* I-42d CdSnP2(100) on I-42d MgSiAs2(001): r2SCAN+rVV10 (remark: not checked against measurements) hole barrier from CdSnP2 into MgSiAs2 0.03 eV
* GeTe(11-20) (R3m)/RuSb2(010) (Pnnm) interface: r2SCAN+rVV10 with HSE06 band edges (remark: this method missed its lab check) hole barrier from GeTe into RuSb2 0.48 eV
* R-3m Ca2PI(0001) on P63mc InN(0001)A: r2SCAN+rVV10 with HSE06 band edges hole barrier from Ca2PI into InN 1.27 eV, electron barrier from InN into Ca2PI 2.91 eV
* Fm-3m PbS(100) on P-4m2 Ga2AsP(100) [zincblende (110)]: r2SCAN+rVV10 with HSE06 band edges (remark: this method missed its lab check) hole barrier from PbS into Ga2AsP 0.04 eV, electron barrier from Ga2AsP into PbS -1.42 eV
* I-42d ZnSnAs2(100) on F-43m CuI(100), fit 2: HSE06 hybrid DFT (remark: not checked against measurements) hole barrier from ZnSnAs2 into CuI -0.38 eV
* SiO2(01-11) (P3221)/ZnAl2S4(100) (Fd-3m) interface: r2SCAN+rVV10 with HSE06 band edges (remark: this method missed its lab check) hole barrier from SiO2 into ZnAl2S4 -2.26 eV, electron barrier from ZnAl2S4 into SiO2 2.19 eV
* SrBi2Ta2O9(100) (Cmc21)/C(100) (Fd-3m) interface: r2SCAN+rVV10 with HSE06 band edges hole barrier from SrBi2Ta2O9 into C -1.39 eV, electron barrier from C into SrBi2Ta2O9 -2.95 eV
* Ge(100) (Fd-3m)/KLaS2(10-14) (R-3m) interface: r2SCAN+rVV10 with HSE06 band edges (remark: this method missed its lab check) hole barrier from Ge into KLaS2 2.60 eV, electron barrier from KLaS2 into Ge -0.17 eV